Calculated properties

amorphous SiO2 surface with an OH density of 4.1 nm⁻², reaction C5H9O2* + H2O → tBuCOOH + OH* at a full inhibitor layer of pivalic acid (bound by tBuCOOH + OH* → C5H9O2* + H2O; 2.8 per nm²), 10 Pa gas pressure, 1.45 nm² cell; transition-state theory on rev-vdW-DF2//r2SCAN+rVV10 (remark: r2SCAN+rVV10 missed its lab check on layers' densities and losses; a higher saddle may lie on the way; one patch of a glass that a learned potential made; the loss may only thin the layer; the slab has a lower form); log10 of the net rate per site in s⁻¹, ignoring competing reactions (150 °C): -2.8; log10 of the net rate per site in s⁻¹, ignoring competing reactions (250 °C): -2.2; log10 of the net rate per site in s⁻¹, ignoring competing reactions (350 °C): -1.7; log10 of the net rate per site in s⁻¹, ignoring competing reactions (450 °C): -1.4
amorphous Al2O3 with 7.2 OH per nm², reaction O-H* + AlMe2(OiPr) → O-AlMe(OiPr)* + CH4 (AlMe2(OiPr) = isopropoxodimethylaluminium) at a full inhibitor layer of bis(dimethylamino)dimethylsilane (bound by SiMe2(NMe2)2 + H* → SiC4H12N* + C2H7N; 1.8 per nm²), 1.11 nm² cell, gas at 10 Pa; transition-state theory on r2SCAN+rVV10 (remark: not checked against measurements; one patch of a glass that a learned potential made; the slab has a lower form; with estimated vibrations); log10 of the net rate per site in s⁻¹, ignoring competing reactions (150 °C): 1.6; log10 of the net rate per site in s⁻¹, ignoring competing reactions (250 °C): 3.7; log10 of the net rate per site in s⁻¹, ignoring competing reactions (350 °C): 3.7
Cu (111), bare, reaction Hf(NEtMe)4 → C12H31HfN4* + H* (by C-H scission; Hf(NEtMe)4 = tetrakis(ethylmethylamido)hafnium) at a full inhibitor layer of acetylacetone (enol) (bound by Hacac → C5H7O2* + ½ H2; 2.7 per nm²), 10 Pa gas pressure, 1.48 nm² cell; transition-state theory on r2SCAN+rVV10 (remark: not checked against measurements; a product has no bond to the surface, and might desorb; assumes that the H is carried off; the inhibitors move aside, over an unknown barrier; with estimated vibrations); log10 of the net rate per site in s⁻¹, ignoring competing reactions (150 °C): -10.1; log10 of the net rate per site in s⁻¹, ignoring competing reactions (250 °C): -9.0; log10 of the net rate per site in s⁻¹, ignoring competing reactions (350 °C): -8.2
amorphous Si3N4 with 4.3 NH2 and 4.3 NH per nm², reaction [C2F3O2]* + Ru(EtCp)2 → EtCp* + [C2F3O2]Ru(EtCp) (Ru(EtCp)2 = bis(ethylcyclopentadienyl)ruthenium) at a full inhibitor layer of CF3COOH (bound by CF3COOH + NH2* → C2O2F3* + NH3; 3.4 per nm²), 1.16 nm² cell, gas at 10 Pa; transition-state theory on rev-vdW-DF2//r2SCAN+rVV10 (remark: not checked against measurements; a structure isn't fully relaxed; from a constrained structure, not a true saddle; its edge-sharing tetrahedra may be unusually reactive; one patch of a glass that a learned potential made; other bonds change too; the final products' energy is unknown; the slab has a lower form; with estimated vibrations); log10 of the net rate per site in s⁻¹, ignoring competing reactions (150 °C): -62.7; log10 of the net rate per site in s⁻¹, ignoring competing reactions (250 °C): -51.0; log10 of the net rate per site in s⁻¹, ignoring competing reactions (350 °C): -43.0
bare Mo(110), reaction Ru(chd)(CO)3 → Ru(CO)3* + chd* (Ru(chd)(CO)3 = tricarbonyl(1,3-cyclohexadiene)ruthenium), 1.12 nm² cell, gas at 10 Pa; transition-state theory on r2SCAN+rVV10 (remark: this method missed its lab check on sticking probabilities; crowded by its periodic images; from a constrained structure, not a true saddle; with estimated vibrations); log10 of the net rate per site in s⁻¹, ignoring competing reactions (150 °C): 1.9; log10 of the net rate per site in s⁻¹, ignoring competing reactions (250 °C): 3.8; log10 of the net rate per site in s⁻¹, ignoring competing reactions (350 °C): 4.1; log10 of the net rate per site in s⁻¹, ignoring competing reactions (450 °C): 3.9
bare Ru(0001), reaction Ru(EtCp)2 → C14H17Ru* + H* (by C-H scission; Ru(EtCp)2 = bis(ethylcyclopentadienyl)ruthenium) at a full inhibitor layer of benzenethiol (bound by PhSH → C6H5* + S* + ½ H2; 1.9 per nm²), 1.57 nm² cell, gas at 10 Pa; transition-state theory on rev-vdW-DF2//r2SCAN+rVV10 (remark: not checked against measurements; an unconfirmed saddle; the inhibitors move aside, over an unknown barrier; with estimated vibrations); log10 of the net rate per site in s⁻¹, ignoring competing reactions (150 °C): -30.1; log10 of the net rate per site in s⁻¹, ignoring competing reactions (250 °C): -24.7; log10 of the net rate per site in s⁻¹, ignoring competing reactions (350 °C): -20.9
Cu2O(100) with 5.6 bridging OH per nm² (a model of copper's native oxide), reaction O-H* + RuCpEt(CO)2 → O-RuEt(CO)2* + CpH (RuCpEt(CO)2 = dicarbonyl(cyclopentadienyl)(ethyl)ruthenium), 1.43 nm² cell, gas at 10 Pa; transition-state theory on r2SCAN+rVV10 (remark: this method missed its lab check on sticking probabilities; a higher saddle may lie on the way); log10 of the net rate per site in s⁻¹, ignoring competing reactions (150 °C): -6.8; log10 of the net rate per site in s⁻¹, ignoring competing reactions (250 °C): -5.8; log10 of the net rate per site in s⁻¹, ignoring competing reactions (350 °C): -5.2; log10 of the net rate per site in s⁻¹, ignoring competing reactions (450 °C): -4.7
Si0.5Ge0.5(100)-(2×1), with one H on each dimer atom, reaction Ge-H* + Ru(tmm)(CO)3 → Ge-Ru(CO)3(tmm·H)* (Ru(tmm)(CO)3 = tricarbonyl(trimethylenemethane)ruthenium), 1.22 nm² cell, gas at 10 Pa; transition-state theory on r2SCAN+rVV10 (remark: this method missed its lab check on sticking probabilities; from a constrained structure, not a true saddle; one random arrangement of the alloy; with estimated vibrations); log10 of the net rate per site in s⁻¹, ignoring competing reactions (150 °C): -13.4; log10 of the net rate per site in s⁻¹, ignoring competing reactions (250 °C): -11.0; log10 of the net rate per site in s⁻¹, ignoring competing reactions (350 °C): -9.3; log10 of the net rate per site in s⁻¹, ignoring competing reactions (450 °C): -8.2
amorphous HfO2 surface with an OH density of 6.7 nm⁻², reaction triazole → C2H2N3* + H* (by N-H scission; triazole = 1,2,4-triazole), 10 Pa gas pressure, 1.19 nm² cell; transition-state theory on HSE06-D3(BJ)//r2SCAN+rVV10 (remark: r2SCAN+rVV10 missed its lab check on sticking probabilities; one patch of a glass that a learned potential made; the product can fall back, so it assumes a further step that takes 1 s; with estimated vibrations); log10 of the net rate per site in s⁻¹, ignoring competing reactions (150 °C): -3.3; log10 of the net rate per site in s⁻¹, ignoring competing reactions (250 °C): -2.8; log10 of the net rate per site in s⁻¹, ignoring competing reactions (350 °C): -4.0; log10 of the net rate per site in s⁻¹, ignoring competing reactions (450 °C): -5.3
AlN(0001), with NH2 on three in four of the top Al atoms and NH3 on the rest, reaction Mo(cht)(CO)3 → Mo(cht)(CO)2* + CO (Mo(cht)(CO)3 = tricarbonyl(cycloheptatriene)molybdenum), 1.00 nm² cell, gas at 10 Pa; transition-state theory on rev-vdW-DF2//r2SCAN+rVV10 (remark: this method missed its lab check on sticking probabilities; the polar slab has an unscreened field); log10 of the net rate per site in s⁻¹, ignoring competing reactions (150 °C): -15.9; log10 of the net rate per site in s⁻¹, ignoring competing reactions (250 °C): -13.0; log10 of the net rate per site in s⁻¹, ignoring competing reactions (350 °C): -11.1; log10 of the net rate per site in s⁻¹, ignoring competing reactions (450 °C): -9.7
clean (100)-oriented TiN surface, reaction RuCp2 → C10H9Ru* + H* (by C-H scission, with the H going to the surface's N; RuCp2 = bis(cyclopentadienyl)ruthenium) at a full inhibitor layer of 3-hexyne (bound by hexyne → C6H9* + ½ H2; 2.8 per nm²), less one molecule per cell,, 10 Pa gas pressure, 1.78 nm² cell; transition-state theory on optB88-vdW//r2SCAN+rVV10 (remark: not checked against measurements; the product can fall back, so it assumes a further step that takes 1 s; with estimated vibrations); log10 of the net rate per site in s⁻¹, ignoring competing reactions (150 °C): -15.2; log10 of the net rate per site in s⁻¹, ignoring competing reactions (250 °C): -14.6; log10 of the net rate per site in s⁻¹, ignoring competing reactions (350 °C): -14.2
a-Si2N2O surface with 1.7 NH2 nm⁻², 3.4 OH nm⁻² and 3.4 NH nm⁻², reaction aniline → NHPh* + H* (by N-H scission, opening one of the surface's Si-N bonds), 10 Pa gas pressure, 1.18 nm² cell; transition-state theory on rev-vdW-DF2//r2SCAN+rVV10 (remark: this method missed its lab check on sticking probabilities; its edge-sharing tetrahedra may be unusually reactive; one patch of a glass that a learned potential made; the product can fall back, so it assumes a further step that takes 1 s; the slab has a lower form; with estimated vibrations); log10 of the net rate per site in s⁻¹, ignoring competing reactions (150 °C): -10.8; log10 of the net rate per site in s⁻¹, ignoring competing reactions (250 °C): -9.0; log10 of the net rate per site in s⁻¹, ignoring competing reactions (350 °C): -8.8; log10 of the net rate per site in s⁻¹, ignoring competing reactions (450 °C): -9.5
bare W(110), reaction HfCp(NMe2)3 → Hf(C5H5)(NMe2)2* + NMe2* (HfCp(NMe2)3 = (cyclopentadienyl)tris(dimethylamido)hafnium) at a full inhibitor layer of ethanethiol (bound by EtSH → C2H5S* + ½ H2; 6.1 per nm²), 1.48 nm² cell, gas at 10 Pa; transition-state theory on rev-vdW-DF2//r2SCAN+rVV10 (remark: not checked against measurements; from a constrained structure, not a true saddle; the final products' energy is unknown; with estimated vibrations); log10 of the net rate per site in s⁻¹, ignoring competing reactions (150 °C): -70.7; log10 of the net rate per site in s⁻¹, ignoring competing reactions (250 °C): -58.6; log10 of the net rate per site in s⁻¹, ignoring competing reactions (350 °C): -50.3
clean TiSi2(001) with the C54 structure, reaction [C5H4N]* + Ru(tmm)(CO)3 → [C5H4N]Ru(tmm)(CO)2* + CO (Ru(tmm)(CO)3 = tricarbonyl(trimethylenemethane)ruthenium) at a full inhibitor layer of pyridine (bound by pyridine → C5H4N* + H*; 3.8 per nm²), less one molecule per cell,, 10 Pa gas pressure, 1.57 nm² cell; transition-state theory on rev-vdW-DF2//r2SCAN+rVV10 (remark: not checked against measurements; a structure isn't fully relaxed; an upper limit; from a constrained structure, not a true saddle; the final products' energy is unknown; the slab has a lower form; the true top may be higher; with estimated vibrations); log10 of the net rate per site in s⁻¹, ignoring competing reactions (150 °C): -25.8; log10 of the net rate per site in s⁻¹, ignoring competing reactions (250 °C): -21.3; log10 of the net rate per site in s⁻¹, ignoring competing reactions (350 °C): -18.2
bare Pt(111), reaction Ru(tmm)(CO)3 → C7H5O3Ru* + H* (by C-H scission; Ru(tmm)(CO)3 = tricarbonyl(trimethylenemethane)ruthenium) at a full inhibitor layer of (dimethylamino)trimethylsilane (bound by SiMe3(NMe2) → SiC5H14N* + ½ H2; 1.8 per nm²), 1.67 nm² cell, gas at 10 Pa; transition-state theory on rev-vdW-DF2//r2SCAN+rVV10 (remark: not checked against measurements; other bonds change too; the inhibitors move aside, over an unknown barrier; with estimated vibrations); log10 of the net rate per site in s⁻¹, ignoring competing reactions (150 °C): -16.5; log10 of the net rate per site in s⁻¹, ignoring competing reactions (250 °C): -13.7; log10 of the net rate per site in s⁻¹, ignoring competing reactions (350 °C): -11.8
hydroxylated monoclinic ZrO2(-111), with 4.5 bridging OH per nm², reaction [C6H5N]H* + Hf(NMe2)4 → [C6H5N]Hf(NMe2)3* + HNMe2 (Hf(NMe2)4 = tetrakis(dimethylamido)hafnium) at a full inhibitor layer of aniline (bound by aniline + OH* → C6H6N* + H2O; 2.3 per nm²), less one molecule per cell,, 1.33 nm² cell, gas at 10 Pa; transition-state theory on rev-vdW-DF2//r2SCAN+rVV10 (remark: not checked against measurements; from a constrained structure, not a true saddle; the top may be a constrained point on the way into the layer; with estimated vibrations); log10 of the net rate per site in s⁻¹, ignoring competing reactions (150 °C): -1.5; log10 of the net rate per site in s⁻¹, ignoring competing reactions (250 °C): -2.7; log10 of the net rate per site in s⁻¹, ignoring competing reactions (350 °C): -3.6
Co (0001), bare, reaction HfCp(OMe)3 → Hf(C5H5)(OMe)2* + OMe* (HfCp(OMe)3 = (cyclopentadienyl)trimethoxohafnium), 10 Pa gas pressure, 0.84 nm² cell; transition-state theory on optB88-vdW//r2SCAN+rVV10 (remark: r2SCAN+rVV10 missed its lab check on sticking probabilities; crowded by its periodic images; the product can fall back, so it assumes a further step that takes 1 s); log10 of the net rate per site in s⁻¹, ignoring competing reactions (150 °C): -0.9; log10 of the net rate per site in s⁻¹, ignoring competing reactions (250 °C): -2.0; log10 of the net rate per site in s⁻¹, ignoring competing reactions (350 °C): -4.5; log10 of the net rate per site in s⁻¹, ignoring competing reactions (450 °C): -6.2
amorphous TiO2 surface with an OH density of 4.1 nm⁻², reaction MoCl5 → MoCl4* + Cl* at a full inhibitor layer of (dimethylamino)trimethylsilane (bound by SiMe3(NMe2) + H* → SiC3H9* + C2H7N; 3.4 per nm²), 10 Pa gas pressure, 1.46 nm² cell; transition-state theory on optB88-vdW//r2SCAN+rVV10 (remark: not checked against measurements; from a constrained structure, not a true saddle; one patch of a glass that a learned potential made; the product can fall back, so it assumes a further step that takes 1 s; the top may be a constrained point on the way into the layer; with estimated vibrations); log10 of the net rate per site in s⁻¹, ignoring competing reactions (250 °C): -7.7; log10 of the net rate per site in s⁻¹, ignoring competing reactions (400 °C): -9.2; log10 of the net rate per site in s⁻¹, ignoring competing reactions (550 °C): -10.0